Calculated properties

With PBEsol on HSE06 geometries, we obtain for the Mg–Sc complex (Mg_Si–Sc_Si) in 4H-carborundum (4H polytype, charge -1, spin 1, on the hexagonal site of Si and the quasi-cubic site of Si, about C1 symmetry, nucleus: Si with 4 C at 1.80 to 1.89 Å, 1.8 Å from the atom with the most spin) (remark: the ground state is unsure) a spin density integrated over the atom's Voronoi cell of 0.010 electrons.

With HSE06, we obtain for La on Hf's site next to Sn on Hf's site in monoclinic HfO2 in P21/c (charge 0, spin 1/2, about C1 symmetry, nucleus: Hf with 7 O at 2.00 to 2.34 Å, 2.17 Å from the atom with the most spin) a spin density integrated over the atom's Voronoi cell of -0.015 electrons, an integrated s spin density inside the atomic PAW sphere of -0.001 electrons, a local p-channel spin population (PAW-sphere projection) of -0.001 electrons and a d-orbital spin population in the atom's PAW sphere of -0.015 electrons.

With DD-PBE0 on HSE06 geometries, we obtain for the La–Si complex (La_Hf–Si_Hf) in tetragonal hafnium orthosilicate in I4_1/amd (charge -2, spin 1/2, about C1 symmetry, nucleus: Si with 3 O at 1.71 to 1.77 Å, part of the defect and with the most spin) a spin density integrated over the atom's Voronoi cell of 0.620 electrons.

With r2SCAN on HSE06 geometries, we obtain for Tc on Ti's site in tetragonal SrTiO3 in I4/mcm (charge +2, spin 1/2, about C1 symmetry, nucleus: O with 1 Tc at 1.88 Å, 1 Ti at 2.10 Å and 2 Sr at 2.75 to 2.76 Å, 1.88 Å from the atom with the most spin) (remark: some of the distortion may be the host's own) a spin density integrated over the atom's Voronoi cell of 0.094 electrons.

With HSE06, we obtain for Nb at a substitutional site in germanium (at the measured lattice, charge -1, spin 1, about Td symmetry, nucleus: Nb with 4 Ge at 2.53 Å, part of the defect and with the most spin) a spin density integrated over the atom's Voronoi cell of 1.630 electrons, an integrated s spin density inside the atomic PAW sphere of 0.017 electrons, a local p-channel spin population (PAW-sphere projection) of 0.006 electrons and a d-orbital spin population in the atom's PAW sphere of 1.282 electrons.

Calculations on Ca on Zr's site next to Ti on Zr's site in monoclinic ZrO2 in P21/c (charge -1, spin 1/2, about C1 symmetry, nucleus: Ti with 6 O at 1.84 to 2.15 Å, part of the defect, 2.83 Å from the atom with the most spin) with DD-PBE0 on HSE06 geometries (remark: this charge is never the stable one) yield a spin density integrated over the atom's Voronoi cell of -0.021 electrons.

Calculations on the Ge–Hf complex (Ge_Al–Hf_Al) in aluminium nitride (charge -1, spin 1/2, about Cs symmetry, nucleus: Hf with 4 N at 2.00 to 2.23 Å and 1 Ge at 2.59 Å, part of the defect and with the most spin) with DD-PBE0 on HSE06 geometries yield a spin density integrated over the atom's Voronoi cell of 0.366 electrons.

With HSE06, we obtain for the Ga–Cr complex (Ga_Si–Cr_i) in elemental silicon (charge +1, spin 2, about Cs symmetry, nucleus: Si with 3 Si at 2.35 to 2.38 Å, 1 Ga at 2.53 Å and 1 Cr at 2.66 Å, 2.66 Å from the atom with the most spin, mean of 2 alike) a spin density integrated over the atom's Voronoi cell of -0.008 electrons, an integrated s spin density inside the atomic PAW sphere of -0.004 electrons, a local p-channel spin population (PAW-sphere projection) of -0.013 electrons and a d-orbital spin population in the atom's PAW sphere of 0.001 electrons.

With PBEsol on HSE06 geometries, we obtain for a substitutional Co impurity at the La site in A-lanthanum(III) oxide (charge +2, spin 3, about Cs symmetry, nucleus: Co with 4 O at 1.79 to 1.84 Å, part of the defect and with the most spin) (remark: a lower, rearranged state exists; not a gapped ground state in this method) a spin density integrated over the atom's Voronoi cell of 3.009 electrons.

Calculations on the Te–vacancy complex (Te_P–V_Ga) in gallium(III) phosphide (charge -1, spin 1/2, about Cs symmetry, nucleus: P with 4 Ga at 2.36 to 2.38 Å, 3.79 Å from the atom with the most spin) with DD-PBE0 on HSE06 geometries yield a spin density integrated over the atom's Voronoi cell of 0.039 electrons.

With PBEsol on HSE06 geometries, we obtain for Ga on Si's site next to interstitial H in zinc-blende SiGe in F-43m (an ordered alloy, charge -1, spin 1/2, about Cs symmetry, nucleus: Si with 4 Ge at 2.39 to 2.40 Å, 8.23 Å from the atom with the most spin, mean of 2 alike) (remark: this charge is never the stable one; probably depends on the cell's size) a spin density integrated over the atom's Voronoi cell of 0.012 electrons.

Calculations on the C–Sr complex (C_O–Sr_Hf) in ordered Hf0.5Zr0.5O2 in Pc (polar orthorhombic phase, Hf and Zr in alternate (001) planes, charge -1, spin 1/2, on the O site with 2 Hf and 1 Zr at a mean 2.11 Å, about C1 symmetry, nucleus: C with 1 O at 1.45 Å, 1 Zr at 2.17 Å, 2 Hf at 2.17 to 2.86 Å and 1 Sr at 2.61 Å, part of the defect and with the most spin) with r2SCAN on HSE06 geometries yield a spin density integrated over the atom's Voronoi cell of 0.697 electrons.

With HSE06, we obtain for a substitutional Bi impurity at the In site in c-indium sesquioxide (charge +1, spin 1/2, on the In site with 6 O at a mean 2.19 Å, about C2 symmetry, nucleus: In with 6 O at 2.12 to 2.26 Å, 3.42 Å from the atom with the most spin, mean of 2 alike) a spin density integrated over the atom's Voronoi cell of -0.001 electrons, an integrated s spin density inside the atomic PAW sphere of -0.001 electrons and a local p-channel spin population (PAW-sphere projection) of -0.002 electrons.

Calculations on Fe on Ga's site next to Zn on Ga's site in beta-Ga2O3 in C2/m (charge +2, spin 3, on the Ga site with 4 O at a mean 1.84 Å and the Ga site with 6 O at a mean 2.00 Å, about C1 symmetry, nucleus: Fe with 6 O at 1.78 to 2.16 Å, part of the defect and with the most spin) with HSE06 (remark: the ground state is unsure) yield a spin density integrated over the atom's Voronoi cell of 3.609 electrons, an integrated s spin density inside the atomic PAW sphere of 0.017 electrons, a local p-channel spin population (PAW-sphere projection) of 0.025 electrons and a d-orbital spin population in the atom's PAW sphere of 3.540 electrons.

With r2SCAN on HSE06 geometries, we obtain for Y at a substitutional site in diamond (carbon) (charge +2, spin 3/2, about C3v symmetry, nucleus: C with 3 C at 1.50 Å and 1 Y at 2.05 Å, 3.13 Å from the atom with the most spin) (remark: the ground state is unsure) a spin density integrated over the atom's Voronoi cell of 0.102 electrons.

Calculations on Ga on As's site next to interstitial H in zinc-blende GaAs in F-43m (charge 0, spin 1/2, about Cs symmetry, nucleus: Ga with 4 As at 2.45 to 2.47 Å, 6.22 Å from the atom with the most spin, mean of 2 alike) with PBEsol on HSE06 geometries yield a spin density integrated over the atom's Voronoi cell of 0.017 electrons.